[r²SCAN+rVV10 with HSE06 band edges] R3m BaTiO3(11-20) on Pm-3m SrZrO3(110): valence-band offset (film minus the substrate) = -0.0353 eV, conduction-band offset (film minus the substrate) = -1.22 eV
[r²SCAN+rVV10 with HSE06 band edges] Cs2S3(010) [Cmc21]/InTaO4(110) [P2/c]: valence-band offset (film minus the substrate) = 3.17 eV, conduction-band offset (film minus the substrate) = 0.225 eV
[r²SCAN+rVV10 with HSE06 band edges] SiC(110) [F-43m]/Ga2O3(100) [C2/m]: valence-band offset (film minus the substrate) = 3.04 eV, conduction-band offset (film minus the substrate) = 1.10 eV [observed: the interface of SiC with Ga2O3 (amorphous): valence band offset 2.8 eV (SiC's edge is the higher, amorphous Ga2O3 with 6H-SiC, by PVD, XPS Kraut method), conduction band offset 0.89 eV (SiC's edge is the higher, amorphous Ga2O3 with 6H-SiC, by PVD, XPS Kraut method)]
[r²SCAN+rVV10 with HSE06 band edges] CaCN2(11-20) [R-3m]/InP(110) [F-43m]: valence-band offset (film minus the substrate) = -1.15 eV, conduction-band offset (film minus the substrate) = 2.32 eV
[r²SCAN+rVV10 with HSE06 band edges] Ca3SnO(110) [Pm-3m]/GaP(110) [F-43m]: valence-band offset (film minus the substrate) = 1.85 eV, conduction-band offset (film minus the substrate) = -0.117 eV
[r²SCAN+rVV10 with HSE06 band edges] CdTe(110) [F-43m]/CdF2(110) [Fm-3m], fit 2: valence-band offset (film minus the substrate) = 4.65 eV, conduction-band offset (film minus the substrate) = 0.720 eV
[r²SCAN+rVV10 with HSE06 band edges] BP(110) [F-43m]/AgInO2(01-12) [R-3m]: valence-band offset (film minus the substrate) = 1.09 eV, conduction-band offset (film minus the substrate) = 1.42 eV
[r²SCAN+rVV10 with HSE06 band edges] WS2(0001) [P63/mmc]/Cu2CdSiSe4(110) [Pmn21]: valence-band offset (film minus the substrate) = 0.00611 eV, conduction-band offset (film minus the substrate) = -0.0637 eV
[r²SCAN+rVV10 with HSE06 band edges] P42/mbc PdSe(001) on F-43m GaAs(100), fit 2: valence-band offset (film minus the substrate) = -0.566 eV, conduction-band offset (film minus the substrate) = -0.963 eV
[r²SCAN+rVV10 with HSE06 band edges] SiGe(110) [F-43m]/Sr2Nb2O7(010) [Cmc21]: valence-band offset (film minus the substrate) = 3.71 eV, conduction-band offset (film minus the substrate) = 0.667 eV
[r²SCAN+rVV10 with HSE06 band edges] GeS(001) [Pnma]/SiO2(001) [P41212]: valence-band offset (film minus the substrate) = 4.10 eV, conduction-band offset (film minus the substrate) = -1.77 eV
[r²SCAN+rVV10 with HSE06 band edges] RbIO3(11-20) [R3m]/AlGaAs2(112) [P-4m2] [zincblende (110)], fit 2: valence-band offset (film minus the substrate) = -2.99 eV, conduction-band offset (film minus the substrate) = -1.16 eV
[r²SCAN+rVV10 with HSE06 band edges] TiPtGe(110) [F-43m]/CuInSe2(110) [I-42d]: valence-band offset (film minus the substrate) = 0.639 eV, conduction-band offset (film minus the substrate) = 1.40 eV
[r²SCAN+rVV10 with HSE06 band edges] BaZrO3(100) [Pm-3m]/Ba3V2O8(0001) [R-3m]: valence-band offset (film minus the substrate) = 1.28 eV, conduction-band offset (film minus the substrate) = 0.617 eV
[r²SCAN+rVV10 with HSE06 band edges] Pnma BaCeO3(010) on Fm-3m SnTe(100): valence-band offset (film minus the substrate) = -2.86 eV, conduction-band offset (film minus the substrate) = 0.779 eV
[r²SCAN+rVV10 with HSE06 band edges] Zr3GeO8(001) [I-42m]/TeO3(01-12) [R-3c]: valence-band offset (film minus the substrate) = 0.830 eV, conduction-band offset (film minus the substrate) = 3.40 eV
[r²SCAN+rVV10 with HSE06 band edges] ZnO(0001)A [P63mc]/Si(111) [Fd-3m], fit 2: valence-band offset (film minus the substrate) = -1.04 eV, conduction-band offset (film minus the substrate) = 0.362 eV [observed: the interface of ZnO with Si: valence band offset 3.37 eV (Si's edge is the higher, film, B-doped hydrogenated microcrystalline Si on Al-doped ZnO, corrected for band bending, hard X-ray photoelectron spectroscopy)]
[r²SCAN+rVV10 with HSE06 band edges] CdSe(10-10) [P63mc]/RbAgO(110) [I4/mmm]: valence-band offset (film minus the substrate) = -0.922 eV, conduction-band offset (film minus the substrate) = -2.35 eV
[r²SCAN+rVV10 with HSE06 band edges] KSmS2(10-14) [R-3m]/Si3Ge(210) [P-4m2] [diamond structure (310)] (remark: 4f levels left out): valence-band offset (film minus the substrate) = -1.58 eV, conduction-band offset (film minus the substrate) = 0.684 eV
[r²SCAN+rVV10 with HSE06 band edges] PbSe(111) [Fm-3m]/CaMg2As2(0001) [P-3m1]: valence-band offset (film minus the substrate) = -0.0883 eV, conduction-band offset (film minus the substrate) = -1.62 eV
[r²SCAN+rVV10 with HSE06 band edges] R-3m RbYS2(10-11) on I-42d AgAlS2(110): valence-band offset (film minus the substrate) = -0.112 eV, conduction-band offset (film minus the substrate) = -0.0826 eV
[r²SCAN+rVV10 with HSE06 band edges] F-43m InP(110) on Cmcm DyCl3(010) (remark: 4f levels left out): valence-band offset (film minus the substrate) = 2.97 eV, conduction-band offset (film minus the substrate) = -0.429 eV
[r²SCAN+rVV10 with HSE06 band edges] MoS2(0001) [P63/mmc]/NaCl(100) [Fm-3m]: valence-band offset (film minus the substrate) = 1.78 eV, conduction-band offset (film minus the substrate) = -3.45 eV
[r²SCAN+rVV10 with HSE06 band edges] MoSe2(0001) [P63/mmc]/Pd3P2S8(0001) [P-3m1]: valence-band offset (film minus the substrate) = 1.52 eV, conduction-band offset (film minus the substrate) = 0.394 eV